We ran r2SCAN on Zn substituting for Ga paired with a Ga vacancy defect in wurtzite gallium mononitride (net spin 0 μB at charge 0 and 1 μB at charge -1, in a metastable form at charge -1) (remark: the same atoms are lower as another defect; a lower electronic state was found; such barriers missed their lab check, and real ones can be far lower) and found that its classical thermal barrier for electron capture from the 1D configuration-coordinate model, starting charge state 0 is 0.00 eV, its electron capture barrier from Marcus theory (initial charge state 0) is 0.00 eV, its classical h⁺ capture barrier (CCD curve crossing, q_initial = -1) is 0.27 eV and its Marcus activation energy for hole capture by the defect in charge state -1 is 0.11 eV.
When the etch step (*N)(*O)2SiF + HF(g) + H2O(g) → (*N)(*O)SiF2 + *OH + H2O(g) (HF breaking the Si-O back bond, with H2O as the proton's relay) on non-crystalline Si2N2O with functional groups at areal densities of 1.7 nm⁻² (NH2), 3.4 nm⁻² (OH) and 3.4 nm⁻² (NH) (at the Si that starts bonded to F at 1.59, O at 1.62, O at 1.62 and N at 1.70 Å, whose 1.62 Å bond breaks, 1.18 nm² cell) is calculated with r2SCAN+rVV10 (remark: one patch of a glass that a learned potential made; one site of one small amorphous model; the surface is metastable, as it has a lower form), the position of the slab's highest filled level prior to reaction, with the vacuum level set to zero is -6.01 eV and the slab LUMO energy vs. vacuum before the reaction step is -1.52 eV.
We ran one-shot HSE06 on r2SCAN+rVV10 orbitals and geometries on a free-standing brookite TiO2(001) slab with 6 cation layers (indexed on a 9.2 × 5.4 × 5.1 Å cell, with 1 × (O replaced by 2 Cl) on each face per 50 Å² cell) (remark: not checked against measurements; these methods wrongly put other TiO2 phases below rutile) and found that its excess energy over bulk rutile (P42/mnm) and free HCl and H2O at 0 K is 69.6 meV per cation and its E_bulk(parent crystal) − E_bulk(rutile, P42/mnm) is -42.7 meV per cation.
When an O atom (neighbours Ga at 1.81 Å (which has 4 O), Ga at 1.91 Å (5 O), In at 2.18 Å (7 O); 3.74 Å from the defect) at an O vacancy holding one H (charge -1; as H on metal; the missing O was bonded to 1 In and 2 Ga; nearest metals In at 1.7 Å, Ga at 1.9 Å, Ga at 2.4 Å, In at 3.2 Å and Ga at 3.4 Å) in amorphous In-Ga-O with In:Ga = 2:1 is calculated with LAK ΔSCF on r2SCAN geometries (remark: not checked against measurements; a learned potential made the glass; it may ionize in a larger cell; metals trap two of the electrons, and in HSE06 such forms are almost never as stable as charge +1; without the cell's charged background, about 0.2 eV higher per unit of positive charge), the O 1s XPS binding energy shift vs. the mean over O atoms in the defect-free film is 0.02 eV.
We ran HSE06 on Mg on Ti's site in rhombohedral BaTiO3 (R3m) and found that its maximum stable charge state, q_max is 1 e and its q_min (lowest stable charge state) is -2 e.
When interstitial hydrogen close to the interface of SiO2 with the (1-100) face of 4H-SiC (1.7 Å into the amorphous SiO2 from interface 1, bonded to 1 O at charge +1, bonded to 1 O at charge -1) is calculated with r2SCAN (remark: one site in one model; its rebonding leaves an atom further out short of a bond; involves a charge that breaks a bond of the interface's own; the H stays a proton, with its electrons on the stack's own atoms; the same calculation in HSE06 missed its lab check), the ε(+1/0) − E_VBM, 4H-SiC is 0.41 eV and the ε(0/-1) − E_VBM, 4H-SiC is 1.60 eV.
When a Cl atom (bonded to Hf of the surface; accepting an H bond from O) of reacted SiMeCl3 (split into CH3Cl2Si (on Hf and O) and Cl (on Hf)) on hydroxylated monoclinic HfO2(-111), with 2.3 terminal OH and 2.3 bridging OH per nm² (coverage 0.76 per nm²) is calculated with PBEsol ΔSCF on r2SCAN+rVV10 geometries (remark: not checked against measurements; other products may be lower), the core-level Cl 2p3/2 binding-energy shift (relative to Cl bonded to Si in gaseous SiMeCl3) is -3.31 eV.
We ran CCSD(T)//ωB97X-D3(BJ) on the dissociative attachment process e + SnCl3(NSi2H6) → Cl⁻ + SnCl2(NSi2H6) in the gas phase (remark: not checked against measurements) and found that its 0 K thermochemical threshold energy is 0.14 eV.
We ran r2SCAN on Nb_Pt at the unstable stacking fault along the 1/6[11-2] slip path on (111) in platinum (Pt) (Fm-3m) (remark: not checked against measurements) and found that its segregation energy at the site closest to the fault plane (negative = bound) is -0.062 eV, its E_seg at the most stable site near the fault, negative for binding is -0.087 eV and its Δγ per 1% of sites (dilute random solution estimate) is -8.0 mJ/m².
We ran optB86b-vdW on r2SCAN geometries on vacancy-mediated migration of Sb in divanadium nitride (V2N) (P-31m) (on V's site, paired with a vacancy of V) (remark: not checked against measurements; activation energies built on it missed their lab check) and found that its energy barrier for migration parallel to [001] is 4.19 eV, its E_m (3D), upper bound is 4.29 eV and its highest saddle-point energy for solute jumps, relative to the most stable solute–vacancy pair is 4.19 eV.
When the gas-phase ligand-exchange reaction Mo(CH3)2F4 + Al(CH3)3 → Mo(CH3)3F3 + Al(CH3)2F is calculated with PBE0-D3(BJ)//ωB97X-D3(BJ) (remark: not checked against measurements; a lower saddle may exist), the ΔH‡(298 K) relative to separated reactants on the singlet surface is -29.3 kJ/mol.
We ran r2SCAN on an O atom (bonded to 2 In and 1 Ga; 3.45 Å from the defect) at interstitial H (charge -1; as H on metal; nearest metals Ga at 1.6 Å, In at 2.8 Å, In at 3.1 Å, In at 3.3 Å and Ga at 3.3 Å) in amorphous In-Ga-Zn oxide (In:Ga:Zn = 4:1:1) (remark: such values missed their lab check; a learned potential made the glass; usually not the lowest form at this charge) and found that its ¹⁷O QCC (C_Q) is 5.42 MHz and its EFG asymmetry parameter η is 0.26.
When an O atom (bonded to 2 Ga and 1 Zn; 3.67 Å from the defect) at an O vacancy (charge +2; the missing O was bonded to 2 Ga and 1 Zn; nearest metals Zn at 2.1 Å, Ga at 2.4 Å, Ga at 2.6 Å, Ga at 2.9 Å and Ga at 3.2 Å) in amorphous Ga-Zn-O with Ga:Zn = 5:1 is calculated with LAK on r2SCAN geometries (remark: such values missed their lab check; a learned potential made the glass), the ¹⁷O QCC (C_Q) is -4.20 MHz.
We ran DD-PBE0 on HSE06 geometries on O substituting for N paired with Si substituting for B in h-boron nitride (at the measured lattice, charge +1, spin 1/2, about Cs symmetry, nucleus: B with 2 N at 1.40 to 1.43 Å and 1 O at 1.47 Å, 2.68 Å from the atom with the most spin, mean of 2 alike) and found that its ¹¹B isotropic HFCC is -1.39 MHz, its b(¹¹B) (A∥ = a + 2b) is 0.83 MHz, its e²qQ/h for ¹¹B is -3.40 MHz and its spin density integrated over the atom's Voronoi cell is 0.005 electrons.
We ran ωB97M-V//ωB97X-D3(BJ) on the gas-phase dissociative electron attachment e⁻ + WHEt5 → WEt5⁻ (rearranged) + H (remark: not checked against measurements) and found that its 0 K thermochemical threshold energy is 1.10 eV.
We ran HSE06 on r2SCAN geometries on heavily zinc-doped AlSb (F-43m, 1.1×10²¹ dopant atoms/cm³ on 6.25% of the aluminum sites) (periodic array of neutral dopants, at the undoped r2SCAN+rVV10 lattice, no spin-orbit coupling) (remark: not checked against measurements) and found that its conduction band energy at the L point with respect to the CBM in the pristine host is 0.191 eV, its doping-induced shift of the L valley relative to the conduction band edge is -0.007 eV, its Γ-valley offset from the conduction band edge in the undoped material is 0.524 eV and its doping-induced shift of the Γ valley relative to the conduction band edge is -0.017 eV.